{"formula": "amorphous 2:1:1 indium-gallium-zinc oxide", "case": "In atom (neighbours O at 2.07, 2.14, 2.16 and 2.20 Å; H at 1.80 Å; nearest metal Ga at 3.03 Å; 1.8 Å from the defect) at an O vacancy holding two H (charge 0; as two H on metals; the missing O was bonded to 3 In; nearest metals In at 1.9 Å, In at 2.1 Å, In at 2.3 Å, In at 3.1 Å and Ga at 3.4 Å)", "xc": "LAK ΔSCF on r2SCAN geometries", "remark": "not checked against measurements; a learned potential made the glass", "In 3d BE shift vs. mean In BE of the defect-free film [eV]": 0.22}
{"formula": "amorphous In-Ga-Zn oxide (In:Ga:Zn = 5:1:6)", "case": "In atom (with a share of the trapped electrons; neighbours O at 2.10, 2.13, 2.22 and 2.27 Å; nearest metal Zn at 2.84 Å; 2.43 Å from the defect) at an O vacancy holding one H (charge -1; as H on metal; the missing O was bonded to 1 In and 2 Zn; nearest metals Zn at 1.9 Å, Zn at 2.0 Å, In at 2.4 Å, In at 2.7 Å and Zn at 2.8 Å)", "xc": "LAK ΔSCF on r2SCAN geometries", "remark": "not checked against measurements; a learned potential made the glass; metals trap two of the electrons, and in HSE06 such forms are almost never as stable as charge +1; without the cell's charged background, about 0.2 eV higher per unit of positive charge", "In 3d BE shift vs. mean In BE of the defect-free film [eV]": -0.11}
{"formula": "amorphous 1:4:1 indium-gallium-zinc oxide", "case": "In atom (neighbours O at 2.04, 2.09, 2.18, 2.19 and 2.33 Å; nearest metal Zn at 3.15 Å; 2.38 Å from the defect) at an O vacancy (charge +2; the missing O was bonded to 1 In, 1 Ga and 1 Zn; nearest metals Zn at 2.2 Å, In at 2.4 Å, Ga at 2.7 Å, Ga at 3.2 Å and Ga at 3.8 Å)", "xc": "LAK ΔSCF on r2SCAN geometries", "remark": "not checked against measurements; a learned potential made the glass; without the cell's charged background, about 0.2 eV higher per unit of positive charge", "In 3d BE shift vs. mean In BE of the defect-free film [eV]": 0.72}
{"formula": "amorphous In-Zn-O with In:Zn = 1:3", "case": "In atom (with a share of the trapped electrons; neighbours O at 2.19, 2.27, 2.28 and 2.29 Å; nearest metal Zn at 2.55 Å; 2.57 Å from the defect) at interstitial H (charge -1; as a hydroxyl; nearest metals In at 2.6 Å, Zn at 2.7 Å, In at 2.7 Å, Zn at 2.9 Å and Zn at 2.9 Å)", "xc": "HSE06 ΔSCF on r2SCAN geometries", "remark": "not checked against measurements; a learned potential made the glass; it may ionize in a larger cell; metals trap two of the electrons, and in HSE06 such forms are almost never as stable as charge +1; includes a lasting rearrangement of the glass; without the cell's charged background, about 0.2 eV higher per unit of positive charge", "In 3d BE shift vs. mean In BE of the defect-free film [eV]": -0.43}